First-principles data

| Compound | Space group | Theory | Result |
|---|---|---|---|
| Cd3PFI2 | Pm | PBEsol | polycrystalline shear modulus in the Voigt-Reuss-Hill approximation 5.45 GPa; polycrystalline Young's modulus (Hill) 15.03 GPa; polycrystalline Poisson's ratio ν (Hill average) 0.380; longitudinal wave velocity of the polycrystalline aggregate 2.421 km s⁻¹; shear sound speed (polycrystalline) 1.065 km s⁻¹ |
| Ta₂ZrSi₆ | C222 | PET-OMat-S (machine-learned potential) | polycrystalline shear modulus in the Voigt-Reuss-Hill approximation 116.5 GPa; polycrystalline Young's modulus (Hill) 281.8 GPa; polycrystalline Poisson's ratio ν (Hill average) 0.209; longitudinal wave velocity of the polycrystalline aggregate 6.502 km s⁻¹; shear sound speed (polycrystalline) 3.944 km s⁻¹; θ_D from the mean sound velocity 522.5 K |
| ZrAg₅ | P6̄2m | PET-OMAD-S (machine-learned potential) | polycrystalline shear modulus in the Voigt-Reuss-Hill approximation 42.64 GPa; polycrystalline Young's modulus (Hill) 114.3 GPa; C11 194.2 GPa; C12 97.62 GPa; C13 73.97 GPa; C33 198.2 GPa |
| Ag₂CdGeSe₃S | Cm | PET-MAD-S 1.6+D3(BJ) (machine-learned potential) | polycrystalline shear modulus in the Voigt-Reuss-Hill approximation 12.49 GPa; polycrystalline Young's modulus (Hill) 34.64 GPa; Γ-point frequency of the computational cell's topmost phonon branch 346.2 1/cm; ΔH_mix relative to Ag₂CdGeS₄ (I4̄2m) and Ag₂CdGeSe₄ (I4̄2m) 0.714 meV/atom; polycrystalline Poisson's ratio ν (Hill average) 0.386; longitudinal wave velocity of the polycrystalline aggregate 3.478 km s⁻¹ |
| ZrNbMoRu | F-43m | MACE-MPA-0 (machine-learned potential) | polycrystalline shear modulus in the Voigt-Reuss-Hill approximation 89.37 GPa; polycrystalline Young's modulus (Hill) 236.5 GPa; C11 432.2 GPa; C12 117.8 GPa; C44 60.08 GPa; polycrystalline Poisson's ratio ν (Hill average) 0.323 |
| CaLaNO | R3m | PBEsol | polycrystalline shear modulus in the Voigt-Reuss-Hill approximation 59.41 GPa; polycrystalline Young's modulus (Hill) 151.4 GPa; C11 201.6 GPa; C12 76.05 GPa; C13 67.08 GPa |
| LiFeZr₂O₆ | R3 | Hartree-Fock | polycrystalline shear modulus in the Voigt-Reuss-Hill approximation 81.15 GPa; polycrystalline Young's modulus (Hill) 207.3 GPa; C11 302.2 GPa; C12 128.0 GPa; C13 73.51 GPa; C33 258.1 GPa |
| scheelite-type ScVO₄ | - | PBEsol | polycrystalline shear modulus in the Voigt-Reuss-Hill approximation 38.78 GPa; polycrystalline Young's modulus (Hill) 108.2 GPa; C11 299.2 GPa; C12 147.6 GPa; C13 110.9 GPa |
| Zr3TiO | Pm-3m | PET-OMat-S (machine-learned potential) | polycrystalline shear modulus in the Voigt-Reuss-Hill approximation 52.68 GPa; polycrystalline Young's modulus (Hill) 139.1 GPa; C11 183.7 GPa; C12 101.8 GPa; C44 62.39 GPa; polycrystalline Poisson's ratio ν (Hill average) 0.320 |
| MgYZr₂C | P4/mmm | PET-OMAD-S (machine-learned potential) | polycrystalline shear modulus in the Voigt-Reuss-Hill approximation 63.01 GPa; polycrystalline Young's modulus (Hill) 155.7 GPa; C11 216.6 GPa; C12 59.08 GPa; C13 39.82 GPa; C33 180.2 GPa |
| Ti₃N | R3̄c | GFN1-xTB (tight binding) | polycrystalline shear modulus in the Voigt-Reuss-Hill approximation 66.73 GPa; polycrystalline Young's modulus (Hill) 178.7 GPa; C11 268.9 GPa; C12 143.5 GPa; C13 138.0 GPa; C33 283.9 GPa |
| CuIrS2 | R-3m | PBEsol | polycrystalline shear modulus in the Voigt-Reuss-Hill approximation 31.72 GPa; polycrystalline Young's modulus (Hill) 87.89 GPa; C11 174.7 GPa; C12 73.95 GPa; C13 100.5 GPa |
| Ca₂MgAl₆C₆ | P3̄1m | PET-MAD-S 1.6 (machine-learned potential) | polycrystalline shear modulus in the Voigt-Reuss-Hill approximation 102.2 GPa; polycrystalline Young's modulus (Hill) 241.4 GPa; Γ-point frequency of the computational cell's topmost phonon branch 690.0 1/cm; ΔH_mix relative to MgAl₂C₂ (P3̄m1) and CaAl₂C₂ (P3̄m1) 10.87 meV/atom; polycrystalline Poisson's ratio ν (Hill average) 0.181; longitudinal wave velocity of the polycrystalline aggregate 9.397 km s⁻¹ |
| K₃InBr₄ | I4/mmm | PET-OMat-S (machine-learned potential) | polycrystalline shear modulus in the Voigt-Reuss-Hill approximation 7.31 GPa; polycrystalline Young's modulus (Hill) 18.76 GPa; C11 31.95 GPa; C12 5.74 GPa; C13 5.75 GPa; C33 31.87 GPa |
| Rb₂LaBiS₄ | P2/m | SevenNet-l3i5 (machine-learned potential) | polycrystalline shear modulus in the Voigt-Reuss-Hill approximation 19.36 GPa; polycrystalline Young's modulus (Hill) 49.43 GPa; polycrystalline Poisson's ratio ν (Hill average) 0.276; longitudinal wave velocity of the polycrystalline aggregate 3.756 km s⁻¹; shear sound speed (polycrystalline) 2.088 km s⁻¹; θ_D from the mean sound velocity 222.2 K |
| LiAg₅Sb₂O₈ | P4̄ | r2SCAN | polycrystalline shear modulus in the Voigt-Reuss-Hill approximation 12.79 GPa; polycrystalline Young's modulus (Hill) 36.14 GPa; Γ-point frequency of the computational cell's topmost phonon branch 688.7 1/cm; polycrystalline Poisson's ratio ν (Hill average) 0.413; longitudinal wave velocity of the polycrystalline aggregate 3.650 km s⁻¹; shear sound speed (polycrystalline) 1.407 km s⁻¹ |
| Au3PS4 | P-43m | PET-OMAD-S (machine-learned potential) | polycrystalline shear modulus in the Voigt-Reuss-Hill approximation 12.23 GPa; polycrystalline Young's modulus (Hill) 34.92 GPa; C11 92.13 GPa; C12 75.70 GPa; C44 15.96 GPa; polycrystalline Poisson's ratio ν (Hill average) 0.428 |
| HfZr₂MoN₄ | P3m1 | PET-OMat-S (machine-learned potential) | polycrystalline shear modulus in the Voigt-Reuss-Hill approximation 112.5 GPa; polycrystalline Young's modulus (Hill) 293.1 GPa; C11 411.1 GPa; C12 154.7 GPa; C13 171.8 GPa; C33 410.0 GPa |
| HfPtSi | Pnma | PET-OMAD-S (machine-learned potential) | polycrystalline shear modulus in the Voigt-Reuss-Hill approximation 93.20 GPa; polycrystalline Young's modulus (Hill) 239.8 GPa; polycrystalline Poisson's ratio ν (Hill average) 0.287; longitudinal wave velocity of the polycrystalline aggregate 4.704 km s⁻¹; shear sound speed (polycrystalline) 2.572 km s⁻¹; θ_D from the mean sound velocity 340.4 K |
| Ti₅Ni₃ | P4/mmm | EAM (force field) | polycrystalline shear modulus in the Voigt-Reuss-Hill approximation 38.25 GPa; polycrystalline Young's modulus (Hill) 103.6 GPa; C11 139.0 GPa; C12 106.6 GPa; C13 113.0 GPa; C33 128.4 GPa |
| La₆Ge₂Se₃S | C2 | PET-OMAD-S (machine-learned potential) | polycrystalline shear modulus in the Voigt-Reuss-Hill approximation 20.35 GPa; polycrystalline Young's modulus (Hill) 55.51 GPa; Γ-point frequency of the computational cell's topmost phonon branch 200.9 1/cm; ΔH_mix relative to La₃GeSe₂ (Immm) and La₃GeS₂ (Immm) 0.213 meV/atom; polycrystalline Poisson's ratio ν (Hill average) 0.364; longitudinal wave velocity of the polycrystalline aggregate 3.926 km s⁻¹ |
| LaTiZnGe₂ | I4̄m2 | PET-OMat-S (machine-learned potential) | polycrystalline shear modulus in the Voigt-Reuss-Hill approximation 42.15 GPa; polycrystalline Young's modulus (Hill) 107.6 GPa; C11 127.5 GPa; C12 63.79 GPa; C13 57.16 GPa; C33 113.6 GPa |
| Mn₆Se₄TeS | Cm | PET-OMat-S (machine-learned potential) | polycrystalline shear modulus in the Voigt-Reuss-Hill approximation 15.35 GPa; polycrystalline Young's modulus (Hill) 41.29 GPa; polycrystalline Poisson's ratio ν (Hill average) 0.345; longitudinal wave velocity of the polycrystalline aggregate 3.911 km s⁻¹; shear sound speed (polycrystalline) 1.903 km s⁻¹; θ_D from the mean sound velocity 214.1 K |
| Ba3SiS4O | R3m | MACE-MPA-0 (machine-learned potential) | polycrystalline shear modulus in the Voigt-Reuss-Hill approximation 11.55 GPa; polycrystalline Young's modulus (Hill) 31.80 GPa; C11 76.40 GPa; C12 44.47 GPa; C13 25.66 GPa; C33 54.42 GPa |